{"compound": "PtNi3GeSi3", "space_group": "Pm", "system": "at 8 GPa", "method": "r²SCAN", "electronic density of states near the Fermi level (within about 0.2 eV) [states/eV per atom]": 0.259}
{"compound": "trigonal HfZrNbN3", "space_group": "P3m1", "system": "(0001) biaxial strain, ε = +2.4%", "method": "PET-OMat-S (machine-learned potential)", "ΔE vs. the undeformed cell [meV/atom]": 14.97, "mean in-plane stress σ∥ (positive = tensile) [GPa]": 8.791}
{"compound": "monoclinic HfSn3O8", "space_group": "P2/m", "system": "(001) biaxial strain, ε = +2.4%", "method": "PET-MAD-S 1.6 (machine-learned potential)", "ΔE vs. the undeformed cell [meV/atom]": 12.80, "mean in-plane stress σ∥ (positive = tensile) [GPa]": 6.900}
{"compound": "TiVO4", "space_group": "Cmmm", "system": "+1% biaxial strain in the (010) plane", "method": "PBEsol+U", "highest spin magnetic moment among all atomic sites [Bohr magnetons]": 1.036}